Computed values

r2SCAN meta-GGA predicts that an O atom (bonded to 2 In and 1 Ga; to 2 In, 1 Ga and 1 Zn without the defect; 2.20 Å from the defect) at interstitial H (charge +1; as a hydroxyl; nearest metals Zn at 2.4 Å, Ga at 2.7 Å, Zn at 2.8 Å, Ga at 2.8 Å and Zn at 2.9 Å) in InGaZnO4 in a low-density amorphous state at 5.53 g/cm³ (remark: such values missed their lab check; a learned potential made the glass; the sign means little, as η is near 1) has a nuclear quadrupole coupling constant C_Q of ¹⁷O of 3.17 MHz and an electric-field-gradient (EFG) asymmetry η of 0.90.
r2SCAN meta-GGA predicts that an O atom (bonded to 1 In and 2 Ga; 3.87 Å from the defect) at an O vacancy with one H 3.6 Å away (charge -1; as H on metal; the missing O was bonded to 3 In and 1 Ga; the metals nearest to the vacant site are Ga at 1.3 Å, In at 1.7 Å, In at 2.6 Å, In at 2.6 Å and In at 3.7 Å) in amorphous ternary oxide containing indium and gallium in a mole ratio of 3 to 1 (remark: such values missed their lab check; a learned potential made the glass; metals trap two of the electrons, and in HSE06 such forms are almost never as stable as charge +1) has a nuclear quadrupole coupling constant C_Q of ¹⁷O of 5.80 MHz and an electric-field-gradient (EFG) asymmetry η of 0.29.
r2SCAN meta-GGA gives an O atom (bonded to 3 Ga; 3.65 Å from the defect) at an O vacancy holding one H (charge -1; as H on metal; the missing O was bonded to 3 Ga; nearest metals Ga at 1.6 Å, Ga at 1.7 Å, Ga at 2.2 Å, Ga at 3.2 Å and Ga at 3.3 Å) in amorphous ternary oxide containing gallium and zinc in a mole ratio of 5 to 1 (remark: such values missed their lab check; a learned potential made the glass; metals trap two of the electrons) a nuclear quadrupole coupling constant C_Q of ¹⁷O of 5.80 MHz and an electric-field-gradient (EFG) asymmetry η of 0.42.
LAK on r²SCAN geometries predicts that an O atom (bonded to 2 In and 1 Ga; 3.09 Å from the defect) at an O vacancy holding one H (charge +1; as H on metal; the missing O was bonded to 2 In and 1 Ga; nearest metals In at 1.9 Å, In at 2.1 Å, Ga at 2.7 Å, Ga at 3.1 Å and Ga at 3.4 Å) in amorphous oxide with a metal composition of In:Ga:Zn = 3:2:1 (remark: such values missed their lab check; a learned potential made the glass) has a nuclear quadrupole coupling constant C_Q of ¹⁷O of 4.49 MHz.